reaction Ru(EtCp)2* → Ru(cyclo[C(CHCH3)CHCHCHCH])(EtCp)* + H* on Ru(0001) precovered with 1.3 (EtCp) per nm², 1.59 nm² cell by r²SCAN+rVV10//rev-vdW-DF2 (remark: the same calculation in rev-vdW-DF2 missed its lab check on clean surfaces' barriers; any barrier to entering the layer is left out) → TS energy vs. gas-phase reactant -0.92 eV
the reaction MoO2Br2* → MoOBr2* + O* on Mo(110) precovered with 7.1 NH per nm², 1.12 nm² cell by RPBE//rev-vdW-DF2 (remark: the layer has a lower arrangement that the search missed; the layer rearranges into a higher form than its reference, and a lower one may exist; the search may have missed a lower arrangement of the layer) → TS energy vs. gas-phase reactant -2.03 eV, change in transition-state energy from the clean surface, with both energies relative to the gas 0.95 eV